B-vanadium pentoxide, electron transport by r2SCAN + SOC => highest power factor over relaxation time (300 K) 15 ×10¹⁰ W/(m K² s), highest power factor over relaxation time (600 K) 32 ×10¹⁰ W/(m K² s), highest power factor over relaxation time (900 K) 49 ×10¹⁰ W/(m K² s)
PrBr3 in P63/m, electrons by r2SCAN + SOC => highest power factor over relaxation time (300 K) 7.5 ×10¹⁰ W/(m K² s), highest power factor over relaxation time (600 K) 20 ×10¹⁰ W/(m K² s), highest power factor over relaxation time (900 K) 31 ×10¹⁰ W/(m K² s)